Computed values

thermal rhodium ALD on Rh(111) with CpRh(η4-butadiene) pulsed first and O3 second, doses: 10 Pa for 2 s then 100 Pa for 10 s, with 5 s purges / a mean-field microkinetic model on rev-vdW-DF2 (worse than guessing on published processes) (remark: this model missed its lab check; the precursor already loosens a ligand as it lands; the model has no sink for the precursor's carbon, so any that stays limits growth; no growth of Rh, with solid RhO2 favoured; that may be false, as this functional puts deposition too far uphill) / net per-cycle Rh growth at 100 °C 0.00 atoms/nm²